Calculated properties

1. unpassivated silicon (100) in the p(2×2) tilted-dimer structure, Cl atom (in Cl2OW; bonded to W; one of 2 alike) of reacted WOCl4 (split into Cl2OW (on Si) and 2 × Cl (on Si)), adsorbate coverage of 0.85 per nm²: r²SCAN ΔSCF on r²SCAN+rVV10 geometries (remark: not checked against measurements; other products may be lower) Cl 2p3/2 CLS in the initial-state approximation, relative to Cl bonded to W in isolated WOCl$_4$ molecules 0.21 eV